DFT results

| Crystal | Symmetry | Case | Theory | Remark | Result |
|---|---|---|---|---|---|
| InSbSe4 | Cmmm | - | MACE-MPA-0 (machine-learned potential) | - | volume 28.7 Å³/atom |
| GeSi2C2Sn | P3m1 | - | DFT-LDA | doubtful: it includes the strain energy of another functional's geometry | formation energy 0.09 eV/atom |
| ordered Sn0.75Si0.25C | P-43m | -1.2% biaxial strain in the (001) plane | DFT (PBE) | - | computed smallest direct gap 1.686 eV |
| HfTiAg | I4mm | +1% biaxial strain in the (100) plane | revPBE | - | computed band gap 0.00 eV |
| HfNBr | Pmmn | at 8 GPa | PBE0@PBE | - | computed band gap 3.94 eV |
| Pd2Pt2GeSi | P-6m2 | on the lattice of Pd2Ni2GeSi | BLYP | - | computed band gap 0.00 eV |
| VSSe | - | 2D slab, +0.5% biaxial strain in its plane | DFT (PBE) | - | magnetic moment 0.19 μB/atom |
| Mo4SSeTe6 | P3m1 | - | HSE06 hybrid DFT | - | computed band gap 0.47 eV |